We ran LAK on r²SCAN geometries on a Zn atom (bonded to 5 O; to 6 O without the defect; 3.60 Å from the defect) at an O vacancy holding one H (charge +1; as H on metal; the missing O was bonded to 3 Ga; nearest metals Ga at 1.7 Å, Ga at 2.1 Å, Ga at 3.0 Å, Ga at 3.0 Å and Zn at 3.1 Å) in amorphous ternary oxide containing gallium and zinc in a mole ratio of 2 to 1 (remark: such values missed their lab check; a learned potential made the glass) and found that its QCC C_Q for Zn-67 is 18.8 MHz.
We ran r²SCAN on interstitial Na at the 30° Shockley partial in Ge (space group Fd-3m) (Burgers vector 1/6⟨112⟩, line along ⟨110⟩, glide plane (111), core structure: glide set, with its core atoms paired along the line, one defect per 16.1 Å of line) and found that its dNN(Na) at the dislocation core, q = +1 is 2.86 angstrom, its q_Löwdin(Na) at the dislocation core, defect charge q = +1 is 0.78 e, its lowest-energy site to core center distance (q = +1) is 1.1 angstrom and its ΔV/V (Voronoi) of its most favorable site in the clean core (q = +1) is 3.4 %.
When a Br atom (in AlBr2; bonded to Al; accepting an H bond from O; one of 2 alike) of the adsorbed product of the step O-H* + AlBr3 → O-AlBr2* + HBr on hydroxylated α-Al2O3(0001), with 15.3 bridging OH per nm² (coverage 0.73 per nm²) is calculated with r²SCAN on r²SCAN+rVV10 geometries (remark: the product may have lower forms), the ground-state QTAIM charge of Br is -0.78 e, the Bader charge on core-ionised Br, counting the hole's positive charge is 0.02 e, the increase in the adsorbate's Bader electron population with the core hole (an overestimate of the charge transfer) is 0.15 and the spread of the Br 3d5/2 initial-state shifts across like atoms (highest minus lowest) is 0.17 eV.
We ran RPBE on a carbon–vacancy defect pair (C_S–Vac_S) in 2H-WS₂ (space group P6₃/mmc) (2H polytype, at the measured lattice, charge -1, Cs but nearly C3v symmetry, local vibrational mode: the 2nd highest of 3, mainly a stretch of W-C) and found that its harmonic vibrational frequency is 747 cm-1.
We ran rev-vdW-DF2//r²SCAN+rVV10 on SiH2(NHtBu)2 adsorbed on a free monolayer of MoS2, with one top S in 16 missing (coverage 0.72 per nm², intact) (remark: not checked against measurements) and found that its binding energy to the surface (negative if bound) is -0.68 eV.
When the reaction Ni(CH2CHCH2)(Cp)* → Ni(CH2CHCH)(Cp)* + H* on Ni-terminated δ-Ni2Si(100) (axes b < a < c) precovered with 7.6 H per nm² (1.05 nm² cell) is calculated with rev-vdW-DF2 (remark: the barrier may be too high, as the path starts above the reactants' lowest state; the layer rearranges into a higher form than its reference, and a lower one may exist), the breaking C-H bond distance at the TS is 1.96 angstrom, the modulus of the imaginary harmonic frequency of the transition structure on a rigid slab is 388 cm-1, the net Bader charge on the adsorbate in the activated complex is -0.60 e and the change in forward activation energy on including zero-point energy is -0.13 eV.
We ran RPBE ΔSCF on r²SCAN+rVV10 geometries on a surface Ti atom (bonded to H and 9 Ti; level with the adsorbate-free surface's top heavy atom; one of 2 alike) beside the adsorbed product of the step N2H4 → NHNH2* + H* (N2H4 dissociates at a bond to H) on bare Ti(0001) (coverage 0.84 per nm²) (remark: its lab check passed, but had no case like this; the product may have lower forms) and found that its binding energy of the Ti 2p3/2 photoemission line (zero at the Fermi level, calibrated using one measured line) is 453.72 eV and its Ti 2p3/2 CLS relative to the substrate component is -0.01 eV.
When a C atom (bonded to 2 O and C) of intact adsorbed CF3COOH on bare anatase TiO2(101) (coverage 0.86 per nm²) is calculated with r²SCAN ΔSCF on r²SCAN+rVV10 geometries (remark: not checked against measurements; less sure, as electrons probably drifted into a level that the hole pulls down), the ΔEB(C 1s) relative to C coordinated by 2 O and one C in CF₃COOH gas is -1.32 eV and the ΔBE_final-state(C 1s) vs. C bonded to 2 O and C in CF₃COOH(g) is -1.93 eV.